DFT results

La2YAg6 (space group P6/mmm)
functional: DFT (r2SCAN)
R(450 nm): 49 %
R(550 nm): 61 %
R(633 nm): 70 %
R(650 nm): 72 %

TaV4W5 (space group P4/mmm)
functional: DFT (r2SCAN)
R(450 nm): 54 %
R(550 nm): 55 %
R(633 nm): 57 %
R(650 nm): 57 %

Zr2Ti2C3 (space group C2/m)
functional: DFT (r2SCAN)
R(450 nm): 41 %
R(550 nm): 44 %
R(633 nm): 42 %
R(650 nm): 42 %

ScNi8P2 (space group C2/m)
functional: DFT (r2SCAN)
R(450 nm): 53 %
R(550 nm): 58 %
R(633 nm): 60 %
R(650 nm): 60 %

MoCr2 (space group Fd-3m)
functional: DFT (r2SCAN)
R(450 nm): 60 %
R(550 nm): 62 %
R(633 nm): 64 %
R(650 nm): 63 %

Sc3MgAu4 (space group R-3m)
functional: DFT (r2SCAN)
R(450 nm): 36 %
R(550 nm): 41 %
R(633 nm): 59 %
R(650 nm): 63 %

V3Mn3Si2 (space group R32)
functional: DFT (r2SCAN)
R(450 nm): 58 %
R(550 nm): 60 %
R(633 nm): 58 %
R(650 nm): 58 %

Ca3AlO (space group Pm-3m)
functional: DFT (r2SCAN)
R(450 nm): 43 %
R(550 nm): 30 %
R(633 nm): 26 %
R(650 nm): 26 %

Hf4SiC2Sb (space group P-6m2)
functional: DFT (r2SCAN)
R(450 nm): 50 %
R(550 nm): 49 %
R(633 nm): 52 %
R(650 nm): 53 %

LaNi4Ir (space group Cmmm)
functional: DFT (r2SCAN)
R(450 nm): 58 %
R(550 nm): 63 %
R(633 nm): 64 %
R(650 nm): 64 %

ZrCuSiP (space group P4/nmm)
functional: DFT (r2SCAN)
R(450 nm): 45 %
R(550 nm): 48 %
R(633 nm): 49 %
R(650 nm): 49 %

LaMgBi2 (space group P4/nmm)
functional: r2SCAN+rVV10
R(450 nm): 48 %
R(550 nm): 44 %
R(633 nm): 38 %
R(650 nm): 38 %